Calculated properties

amorphous ternary oxide containing gallium and zinc in a mole ratio of 5 to 1, O atom (bonded to 3 Ga and 1 Zn; 3.96 Å from the defect) at interstitial H (charge -1; as a hydroxyl; nearest metals Zn at 2.3 Å, Ga at 2.3 Å, Ga at 2.4 Å, Ga at 2.7 Å and Ga at 3.0 Å) by HSE06 on r2SCAN geometries (remark: such values missed their lab check; a learned potential made the glass; metals trap two of the electrons; includes a lasting rearrangement of the glass) => ¹⁷O NMR quadrupolar coupling parameter C_Q 2.94 MHz
(110)-oriented TaAl3 surface (I4/mmm), tI8 D0₂₂ slab of 16.3 Å, relaxed with 1×1 in-plane periodicity, split across a 1.36 Å interlayer gap into a pure-Al face and a mixed Ta,Al face, first-layer Al atom of the mixed face by r2SCAN => outward displacement from the ideal bulk position 0.09 Å, lateral atomic relaxation from the bulk-truncated position 0.00 Å, QTAIM atomic charge 0.38 e, d_min(Al-Ta) 2.72 Å
the aqueous conversion of [Co(NH3)6]²⁺ (octahedral, quartet) to [Co(NH3)6]²⁺ (octahedral, doublet) by ωB97M-V/SMD//B3LYP-D4 with 12 explicit outer waters and a learned potential's vibrations (remark: not checked against measurements; unsure by about 10 kJ/mol; a structure keeps a stray imaginary mode) => standard Gibbs energy change (ΔG°, 25 °C) 13.0 kJ/mol
interphase-boundary diffusion of Pt along coincidence-matched Cu(111)/β-Si3N4(0001), domain-matched at 9:1 surface unit cells, 0° twist, Si3N4 carrying strains of -0.3% and -0.3% by PBEsol (remark: the same calculation in r2SCAN missed its lab check; an idealized interface; may depend on the cell's width) => activation energy in the easiest direction minus the bulk value -0.30 eV, effective boundary activation energy with segregation, Qgb + E_seg, minus the bulk activation energy (lowest-Q direction) -0.45 eV